Calculated properties

Crystal	System	Functional	Remark	Result
splitting of surface-bound CH₃CH₂I into surface-bound CH₂CH₂I and one hydrogen adatom on rhodium (111) precovered with methylcyclopentadienyl at an areal density of 1.9 nm⁻²	1.57 nm² cell	harmonic transition-state theory on r2SCAN+rVV10//rev-vdW-DF2	the same calculation in rev-vdW-DF2 missed its lab check on clean surfaces' barriers; only an estimate, as no saddle converged; the slab's lower magnetic state isn't used; may be too fast, as any rise to the separated fragments isn't counted; a reactant or product has no intact minimum; further bonds break past the saddle	log10 of the forward rate constant in s⁻¹ (200 °C) 4.5; log10 of the forward rate constant in s⁻¹ (300 °C) 5.9; log10 of the forward rate constant in s⁻¹ (400 °C) 6.9
the reaction Ru(C2H4)Cl3* → RuCl3* + C2H4* on Al/Ru-terminated RuAl(110)	-	harmonic transition-state theory on r2SCAN+rVV10//rev-vdW-DF2	the same calculation in rev-vdW-DF2 missed its lab check on barriers; the slab's lower magnetic state isn't used	log10 of the forward rate constant in s⁻¹ (200 °C) 12.0; log10 of the forward rate constant in s⁻¹ (300 °C) 12.2; log10 of the forward rate constant in s⁻¹ (400 °C) 12.3; log10 of the backward rate constant in s⁻¹ (300 °C, per site at unit coverages) 12.5
surface reaction MoO₂Cl₂_ads → MoOCl₂_ads + O_ads on Mo(321) with 7.2 × 10¹⁴ cm⁻² of preadsorbed CH₃	1.11 nm² cell	harmonic transition-state theory on r2SCAN+rVV10//rev-vdW-DF2	the same calculation in rev-vdW-DF2 missed its lab check on clean surfaces' barriers; the layer rearranges into a higher form than its reference, and a lower one may exist; the saddle has no imaginary mode on a rigid slab; the search may have missed a lower arrangement of the layer; may be too fast, as any rise to the separated fragments isn't counted	log10 of the forward rate constant in s⁻¹ (200 °C) 8.1; log10 of the forward rate constant in s⁻¹ (300 °C) 8.9; log10 of the forward rate constant in s⁻¹ (400 °C) 9.5
SiH₃Cl* → SiH₃* + Cl* step on Si-terminated t-WSi₂(112) at a N(CH₃)₂ precoverage of 4.0 nm⁻²	1.24 nm² cell	harmonic transition-state theory on optB88-vdW//rev-vdW-DF2	the same calculation in rev-vdW-DF2 missed its lab check on clean surfaces' barriers; the barrier may be too high, as the path starts above the reactants' lowest state	log10 of the forward rate constant in s⁻¹ (200 °C) -5.2; log10 of the forward rate constant in s⁻¹ (300 °C) -2.4; log10 of the forward rate constant in s⁻¹ (400 °C) -0.4; log10 of the backward rate constant in s⁻¹ (300 °C, per site at unit coverages) -8.1; log10 of the reaction probability per collision from the gas (300 °C, if the layer doesn't block it) -14.3